Calculated properties

hydroxylated α-cristobalite SiO2(101) (single silanols, 4.9 OH/nm²), reaction Si-O-H* + Sn(NMe2)4 → Si-O-Sn(NMe2)3* + HNMe2 (next cycle's ligand exchange; following O-H* + SiCl4 → O-SiCl3* + HCl and then O-SiCl3* + H2O → O-SiCl2(OH)* + HCl and then O-SiCl2(OH)* + H2O → O-SiCl(OH)2* + HCl and then O-SiCl(OH)2* + H2O → O-Si(OH)3* + HCl; the grafted Si is bonded to one O of the surface), cell area 1.63 nm² by transition-state theory on RPBE//r2SCAN+rVV10 (remark: r2SCAN+rVV10 missed its lab check on barriers) -> log10 surface reaction rate constant (s⁻¹, from the adsorbed state, 100 °C) 5.7
SiC in F-43m, Mg on Si's site at the C core of the 90° Shockley partial, Burgers vector 1/6⟨112⟩, line along ⟨110⟩, glide plane (111), core structure: glide set, with the double-period reconstruction, one defect per 12.3 Å of line by r2SCAN (remark: this method missed its lab check in Si) -> defect–dislocation interaction energy at EF = Eg/2 above the VBM, attraction counted as positive, charge 0 at the core and -1 in bulk 1.55 eV, dislocation binding energy of the defect with charge 0, positive if attractive 1.88 eV, dislocation binding energy of the defect with charge -1, positive if attractive 1.50 eV, dislocation binding energy of the defect with charge -2, positive if attractive 1.10 eV
vapor-phase ligand metathesis of MoF5 with AlH(CH3)2 giving MoHF4 and Al(CH3)2F by r2SCAN-D4//ωB97X-D3(BJ) (remark: not checked against measurements) -> 298 K reaction enthalpy -95.2 kJ/mol
insertion channel of the gas-phase GeH2 + ScCl3 reaction leading to Sc(GeH2Cl)Cl2 by CCSD(T)//ωB97X-D3(BJ) (remark: the same calculation in ωB97M-V missed its lab check on transition metals' reaction enthalpies; the bond is only partly broken in the product) -> 298 K reaction enthalpy -140.7 kJ/mol
nitrogen substituting for oxygen in amorphous gallium zinc oxide with Ga:Zn = 1:2, O site, original bond lengths 1.77 Å (Ga), 1.90 Å (Zn), 1.96 Å (Zn), Fermi energy at the CBM, relative to ½N2 and ½O2 by HSE06 (remark: a learned potential made the glass; not checked against measurements, and a related check on crystals missed; a single hole may be bound too weakly; one site in one model) -> charged-state formation energy (q = 0) 4.59 eV
hafnium(IV) oxide (HfO2) in Pca2_1, vacant O site neighboring a Mg atom occupying a Hf lattice site (Va(O)–Mg(Hf)), charge -1, spin 1/2, on the O site with 3 Hf at a mean 2.10 Å, about C1 symmetry, nucleus: O with 4 Hf at 2.10 to 2.32 Å, 2.2 Å from the atom with the most spin by HSE06 (remark: the electron may be partly the host's own) -> ¹⁷O principal hyperfine coupling constant (smallest in magnitude) -13.1 MHz, intermediate-magnitude principal value of the ¹⁷O hyperfine tensor -13.4 MHz, ¹⁷O HFC principal value Aii (greatest in magnitude) -27.3 MHz, core correction A1c to the ¹⁷O Fermi-contact hyperfine coupling 2.99 MHz
the reaction Ti(CH3)Cl3* → TiCl3* + CH3* on Al-terminated Al3Ti(110) precovered with 3.6 CH3CH(CH2)CH3 per nm², 1.4 nm² cell by optB88-vdW//rev-vdW-DF2 (remark: the same calculation in rev-vdW-DF2 missed its lab check on clean surfaces' barriers; the barrier may be too high, as the path starts above the reactants' lowest state; the layer rearranges into a higher form than its reference, and a lower one may exist; a lower path may have been missed; DFT didn't follow the whole path) -> Ea from the adsorbed reactant 1.17 eV, ETS − E(gas-phase reactant) 0.40 eV
zinc blende gallium monophosphide in F-43m, Si atom occupying a Ga lattice site neighboring a N atom occupying a P lattice site (Si(Ga)–N(P)), charge 0, spin 1/2, about Cs symmetry, nucleus: Ga with 1 N at 2.12 Å and 3 P at 2.39 to 2.41 Å, 3.29 Å from the atom with the most spin by DD-PBE0 on HSE06 geometries (remark: probably depends on the cell's size) -> Voronoi spin population of the atom 0.053 electrons
short-circuited IrO2(101)/P4mm-PbZr0.5Ti0.5O3(001)/IrO2(101) heterostructure with O-terminated IrO2 at both interfaces, 11 cation planes thick, ending in (Zr,Ti)O2, ordered alloy, rutile IrO2 strained to fit the film, abrupt single-domain model, at the interface that the polarization points toward by r2SCAN+rVV10 (remark: not checked against measurements; the electrode is strained by up to 5.9%; an electrode reconstructed; the film reconstructed here) -> density of atomic contacts across the interface between film-side Ti and electrode-side Ir 7.3 per nm², length of the shortest contact between titanium in the film and iridium in the electrode 2.74 Å, average Ti(film)–Ir(electrode) contact distance 3.23 Å, density of atomic contacts across the interface between film-side Zr and electrode-side Ir 8.4 per nm², length of the shortest contact between zirconium in the film and iridium in the electrode 2.94 Å, average Zr(film)–Ir(electrode) contact distance 3.27 Å
the reaction SiH2I2* → SiHI2* + H* on Ru/Si-terminated CsCl-type RuSi(110) precovered with 14.4 Si per nm², 0.97 nm² cell by r2SCAN+rVV10//rev-vdW-DF2 (remark: the same calculation in rev-vdW-DF2 missed its lab check on clean surfaces' barriers; the surface itself rearranges) -> Ea from the adsorbed reactant 0.67 eV, reverse barrier referenced to the products adsorbed separately 1.18 eV, ETS − E(gas-phase reactant) 0.12 eV
In-Ga-O in the amorphous phase (In:Ga at. ratio 1:2), O atom (bonded to 3 In; to 3 In and 1 Ga without the defect; 2.15 Å from the defect) at an O vacancy holding one H (charge +1; as H on metal; the missing O was bonded to 3 In and 1 Ga; nearest metals Ga at 1.9 Å, In at 2.1 Å, In at 2.3 Å, In at 2.7 Å and In at 3.6 Å) by HSE06 on r2SCAN geometries (remark: such values missed their lab check; a learned potential made the glass) -> C_Q(¹⁷O) 5.02 MHz
bare Ir(111), C atom (in CH3; bonded to 3 H, and to Ir of the surface) of the adsorbed product of the step OMe* → O* + CH3* (earlier: OMe is adsorbed alone), coverage 0.98 per nm² by RPBE ΔSCF on r2SCAN+rVV10 geometries (remark: not checked against measurements; the product may have lower forms) -> core-level C 1s binding-energy shift (relative to C bonded to 3 H and O in gaseous MeOH, after adding the adsorbate-free surface's work function) -4.48 eV
ordered Hf0.5Zr0.5O2 in Pc, H in an interstitial position neighboring an Al atom occupying a Zr lattice site (H(i)–Al(Zr)), polar orthorhombic phase, Hf and Zr in alternate (001) planes, charge +1, spin 1/2, about C1 symmetry, nucleus: O with 1 Al at 1.97 Å, 2 Hf at 2.16 to 2.27 Å and 1 Zr at 2.39 Å, 2.53 Å from the atom with the most spin by HSE06 (remark: a lower, rearranged state exists) -> isotropic ¹⁷O HFCC -3.87 MHz, ¹⁷O anisotropic HFCC A_aniso (A∥ = A_iso + 2A_aniso) -3.72 MHz, ¹⁷O nuclear quadrupole coupling e²Qq/h -1.32 MHz, quadrupolar asymmetry parameter ηQ 0.07, Voronoi spin population of the atom 0.019 electrons, s contribution to the site's PAW-sphere spin magnetisation 0.001 electrons
the aqueous conversion of [Mn(C3H4N2)2(H2O)5]²⁺ (pentagonal bipyramidal, sextet, ligand bound by 2 ring N, protonated at ring N ×2) to [Mn(C3H4N2)2(H2O)4]²⁺ (octahedral, sextet, ligand bound by 2 ring N, protonated at ring N ×2), balanced by liquid water; ligand, in any protonation state: pyrazole by r2SCAN-D4/SMD//B3LYP-D4 with no outer waters (remark: not checked against measurements) -> standard-state Gibbs free energy change (25 °C) -18.9 kJ/mol
dissociation of adsorbed SiCl4 into adsorbed SiCl3 and adsorbed Cl on the Si-terminated (10-12) surface of TaSi2 precovered with 7.9 Cl per nm², supercell area of 1.53 nm² by rev-vdW-DF2 (remark: this method missed its lab check on clean surfaces' barriers; the surface itself rearranges; the layer rearranges into a lower form than its reference; the layer has a lower arrangement that the search missed; the barrier may be too high, as the path starts above the reactants' lowest state; counts from the reactant's rearranged layer; the top may be too high, as its layer is in a higher form than the reactant's; may include a further rebuilding of the surface; DFT didn't follow the whole path) -> Ea from the adsorbed reactant 2.15 eV
wolfram (W) in Pm-3n, A15 structure, uniaxial tension along [110], all other stress components relaxed by PBEsol -> true tensile stress σ at ε = 1% 3.13 GPa, true tensile stress σ at ε = 2.5% 7.60 GPa, true tensile stress σ at ε = 5% 14.4 GPa, true tensile stress σ at ε = 7.5% 20.4 GPa, true tensile stress σ at ε = 10% 25.5 GPa, true tensile stress σ at ε = 12.5% 29.6 GPa